Computed values

With r2SCAN meta-GGA, we obtain for a (1 1 0)-oriented surface of chalcopyrite copper gallium sulfide (7.5 Å thick film) an ionization energy of 5.47 eV.
With DFT-LDA, we obtain for a (0 0 1)-oriented surface of B20 manganese monogermanide (9.4 Å thick film) a density of states N(E) averaged over approximately E_F ± 0.2 eV of 0.802 states/eV per atom, a spin polarization near the Fermi level of -5.61 % and a maximum spin magnetic moment on a single atom of 2.715 μB.
Calculations on a (11-20)-oriented surface of RhLi [P-6m2, hexagonal] (3.9 Å thick film) with DFT (PBEsol) yield a surface energy σ of 1.78 J/m^2.
Calculations on Sn2SiGeO8 [Immm, orthorhombic] with HSE06 hybrid DFT (remark: doubtful: it includes the strain energy of another functional's geometry) yield an energy relative to the composition-weighted average of SnGeO4 and SnSiO4 in their Cmmm forms of 3.230 meV atom⁻¹.
Calculations on WMoS4 [C2/m] with PBE+D3(BJ) yield an E_form of -0.98 eV per atom.
With DFT (PBEsol), we obtain for the (111) surface of bcc Fe [Im-3m] (4.0 Å film) an average nearest-neighbor distance ⟨d_NN⟩ of 2.288 angstrom, an extent of the slab's atomic coordinates along the surface normal of 3.044 angstrom and a separation of the closest pair of atoms of 2.260 angstrom.
With DFT (PBEsol), we obtain for a (11-20)-oriented surface of CdAu [P-6m2, hexagonal] (9.1 Å thick film) a surface energy σ of 0.82 J/m^2.
Calculations on a (0 1 0)-oriented surface of Nb3TaAsP3 [Cm, monoclinic] (6.7 Å thick film) with PET-MAD-S 1.6 (machine-learned potential) yield a surface energy σ of 2.61 J/m^2.
With PBE0, we obtain for Cs2ClBr [R-3m, rhombohedral] a calculated largest eigenvalue gap in the neighborhood of the Fermi level of 6.341 eV and a calculated E_LUMO − E_HOMO of 6.341 eV.
With DFT (PBEsol), we obtain for AlInO3 [Cm, monoclinic] a mean atomic volume of 11.6 Å3/atom.
With PBE+D3(BJ), we obtain for an ultrathin sheet of Sn2S3Se [C2/m, monoclinic] (1-layer) a cleavage energy of 0.33 J/m^2.
Calculations on a (1 1 0)-oriented surface of CoFeB [Fmmm, orthorhombic] (7.1 Å thick film) with DFT (PBEsol) yield a surface energy σ of 2.98 J/m^2.
Calculations on Ni4LuP2 [P42/mnm, tetragonal] with DFT (PBEsol) yield an E_form of -0.91 eV per atom.
Calculations on a neutral H interstitial in Ti [Fm-3m] (27-atom cell) with DFT (PBEsol) yield a maximum host-atom displacement of 0.033 angstrom.
With PET-OMat-S (machine-learned potential), we obtain for a (1 0 0)-oriented surface of NiPdGeSi [Pmn21, orthorhombic] (8.4 Å thick film) a surface energy σ of 1.21 J/m^2.
Calculations on the (11-20) surface of CaCuP [P63/mmc] (8.1 Å film) with DFT (PBE) yield an electron affinity (EA) of 2.93 eV.
With PBE+D3(BJ), we obtain for an ultrathin sheet of Sb6STe8 [C2/m, monoclinic] (N = 2 layers) an electron affinity (EA) of 4.32 eV.
With PBEsol+D3, we obtain for a neutral P vacancy in chalcopyrite MgSiP2 [I-42d] (32-atom cell) a calculated largest eigenvalue gap in the neighborhood of the Fermi level of 0.419 eV and a calculated E_LUMO − E_HOMO of 0.000 eV. In experiments on undoped MgSiP2 (chalcopyrite, I-42d), the band gap is 2.03 eV (298 K, pseudodirect, E perpendicular to c, photoconductivity).
Calculations on neutral antisite beryllium on the magnesium sublattice (Be_Mg) in MgBeO2 [P3m1, trigonal] (relative to the pure elements, supercell of 36 atoms) with DFT (PBE) yield an energy of formation of -0.51 eV.
With PBE0@PBE, we obtain for a (0 1 0)-oriented surface of HZO (HfZrO4) [Pmmn, orthorhombic] (5.4 Å thick film) a calculated E_gap of 5.04 eV.
With DFT-LDA, we obtain for Al5P4As [R3m] an electron band mass of 0.32 m_e.
Calculations on InAl2Sc3N6 [Pmm2, orthorhombic] with DFT (PBEsol) yield a calculated E_gap of 0.94 eV.
Calculations on a neutral vacant germanium site (Va_Ge) (next to 1 C) in Ge3C [P63mc, hexagonal] (calculated in a cell of 32 atoms) with DFT (PBE) (remark: doubtful) yield a density of states N(E) averaged over approximately E_F ± 0.4 eV of 0.198 states/eV per atom.
With DFT (PBE), we obtain for HfNbO4 [Pc] an E_form of -3.00 eV per atom.
With DFT (PBEsol), we obtain for a (1 0 0)-oriented surface of SnPb2Se2Te [Imm2, orthorhombic] (6.5 Å thick film) a surface energy σ of 0.50 J/m^2.
Calculations on PtNi7 [Fm-3m, cubic] with revPBE yield a density of states N(E) averaged over approximately E_F ± 0.4 eV of 1.510 states/eV per atom, a spin polarization near the Fermi level of -67.02 % and a maximum spin magnetic moment on a single atom of 0.753 μB.
With DFT (PBE), we obtain for the (0001) surface of TaGeSi [P3212] (8.9 Å film) an E_vac − E_F of 4.46 eV.
With DFT (PBE), we obtain for a (10-10)-cut slab of Al6C3SeS2 (thickness ≈ 10 Å, indexed as {11-20} in the underlying hexagonal cell, In substituted for the outermost Al) an electron affinity (EA) of 3.53 eV.
With DFT (PBE), we obtain for GaIn2As3 [I-4m2, tetragonal] a lattice constant a of 4.271 angstrom and a unit-cell edge length c of 18.17 angstrom.
Calculations on Al2SbAs [P-4m2, tetragonal] with r2SCAN+D3(BJ) yield a mean atomic volume of 25.7 Å3/atom.
Calculations on an ultrathin sheet of In2SeS [R3m, rhombohedral] (1-layer) with rVV10 (remark: doubtful) yield an ionization energy of 6.41 eV.
Calculations on chalcopyrite copper aluminum ditelluride with DFT (PBE) yield a mean atomic volume of 28.1 Å3/atom.